Calculated properties

Formula  Space group  Case  Method  Strain perpendicular to the (0001) plane [%]
rhombohedral FeLa2O6Ti  R-3, no. 148  (0001)-plane biaxial strain: -1%  DFT (PBEsol)  1.085
rhombohedral ordered Ge1.5Si1.5N4  R3, no. 146  (0001)-plane biaxial strain: +2.25%  DFT (PBE)  -0.972
trigonal Se  P3121, no. 152  (0001)-plane biaxial strain: +1%  PBE+D3(BJ)  -0.512
hexagonal BaTe3Ti  P63/mmc, no. 194  (0001)-plane biaxial strain: +1%  DFT (r2SCAN)  -0.572
hcp Cd  P63/mmc  -1% biaxial strain in the (0001) plane  DFT (PBE)  0.508
rhombohedral Fe2O3  R-3c, no. 167  (0001)-plane biaxial strain: +3%  DFT (PBEsol)  -3.481
trigonal Ge2SbTe5V  P3m1, no. 156  (0001)-plane biaxial strain: -0.8%  rev-vdW-DF2  0.682
trigonal C2NNbW2  P3m1, no. 156  (0001)-plane biaxial strain: +3%  DFT (LDA)  -1.076
rhombohedral GeO4Zn3  R3m, no. 160  (0001)-plane biaxial strain: +1%  r2SCAN+rVV10  -0.797
Ge3Hf3N8  P-6  -2% biaxial strain in the (0001) plane  DFT (PBEsol)  1.174
hexagonal ordered W0.25Mo0.75C  P63/mmc, no. 194  (0001)-plane biaxial strain: +1.2%  DFT (r2SCAN)  -0.647
trigonal BeSeTeZn  P3m1, no. 156  (0001)-plane biaxial strain: -1.5%  DFT (PBE)  0.629
rhombohedral Ni3O6Te  R3, no. 146  (0001)-plane biaxial strain: -3%  DFT (r2SCAN)  2.835
In3GaTe2S2  P3m1  +0.75% biaxial strain in the (0001) plane  r2SCAN+D3(BJ)  -0.467
rhombohedral BrIPb  R3m, no. 160  (0001)-plane biaxial strain: -1.2%  rev-vdW-DF2  1.323
Ti3AlC2  P63/mmc  +0.75% biaxial strain in the (0001) plane  DFT (PBEsol)  -0.356
trigonal ReS4Se4W3  P3m1, no. 156  (0001)-plane biaxial strain: -1%  r2SCAN+D3(BJ)  0.691
InN  -  (0001)-plane biaxial strain: +1%  DFT (PBEsol)  -0.806
rhombohedral Ga4SSe2Te  R3m, no. 160  (0001)-plane biaxial strain: +1.2%  PBE+D3(BJ)  -0.841
SnSiO4  P63  -1% biaxial strain in the (0001) plane  DFT (PBE)  0.379
rhombohedral ClMg2P  R3m, no. 160  (0001)-plane biaxial strain: +2.4%  DFT (PBE)  -2.639
δ3-MoN  -  (0001)-plane biaxial strain: -1%  DFT (LDA)  0.632
rhombohedral AlGa4InP6  R3, no. 146  (0001)-plane biaxial strain: -1%  DFT (PBEsol)  0.457
rhombohedral ordered Mg0.5Zn0.5O  R3m, no. 160  (0001)-plane biaxial strain: -3%  DFT (PBE)  2.099
4H-ZnS  P63mc  -1.6% biaxial strain in the (0001) plane  DFT (PBE)  0.969
rhombohedral C2SiTi  R3m, no. 160  (0001)-plane biaxial strain: -0.75%  DFT (PBEsol)  0.409
In2Al2P3As  R3m  -1.2% biaxial strain in the (0001) plane  DFT (PBE)  0.647
hexagonal Sb2Te  -  (0001)-plane biaxial strain: +1%  PBE+D3(BJ)  -1.067
trigonal Hf3S6Se4Ta2  P3m1, no. 156  (0001)-plane biaxial strain: +2.4%  PBE+D3(BJ)  -1.035
CdHgAsI  R3m  -1% biaxial strain in the (0001) plane  DFT (LDA)  0.676
trigonal GaGe2SbTe5  P3m1, no. 156  (0001)-plane biaxial strain: +3%  rev-vdW-DF2  -3.680
rhombohedral AlGaIn2O6  R3, no. 146  (0001)-plane biaxial strain: +0.8%  DFT (PBE)  -0.641